DFT results

rutile SnO2 (P42/mnm), Zn on Sn's site next to interstitial H, charge 0, spin 1/2, about C1 symmetry, nucleus: Sn with 6 O at 2.05 to 2.08 Å, 4.85 Å from the atom with the most spin by r2SCAN on HSE06 geometries (remark: the isotropic part lacks core polarization) → isotropic ¹¹⁹Sn hyperfine coupling a 24.0 MHz, axial ¹¹⁹Sn hyperfine coupling b (A∥ = a + 2b) -1.08 MHz